Relaxed structures from a DFT study of the gas-phase protolysis WO(OH)3Cl + H2O → WO(OH)4 + HCl

They can include metastable forms and fragments. Learned potentials proposed many of the starting structures.

A free molecule (4 H, 5 O and 1 W atoms, singlet), relaxed in ωB97X-D3(BJ):
10
pbc="F F F"
W 0.31 0.219 0.045
O -0.117 -1.424 0.966
H 0.608 -2.057 1.035
O 1.159 -0.756 -1.329
H 0.731 -1.288 -2.008
O -1.296 0.761 0.958
H -1.546 0.2 1.702
O -0.324 1.496 -1.21
H -1.146 1.964 -1.024
O 1.622 0.885 0.866

The reactants' complex (1 Cl, 5 H, 5 O and 1 W atoms, singlet), relaxed in ωB97X-D3(BJ):
12
pbc="F F F"
W 0.462 0.602 0.282
Cl 1.221 -0.106 -1.896
O -0.589 0.667 1.826
H -1.348 0.073 1.9
O 1.366 -0.992 0.822
H 2.171 -1.278 0.378
O -0.847 1.511 -0.77
H -0.643 1.814 -1.661
O 1.607 1.791 0.573
O -1.192 -1.173 -0.15
H -1.569 -0.952 -1.014
H -0.64 -1.956 -0.29
